DFT results

DFT-LDA run on VReS2Se2 in P-6m2, No. 187 finished: net magnetic moment = 0.07 μB per atom
PBE+U run on KMnSe2O8 in P-1, No. 2 finished: net magnetic moment = 0.33 μB per atom